Calculated properties

When TiCuAg (space group I4mm) is calculated with PET-OMat-S (machine-learned potential), the K0 is 121 GPa.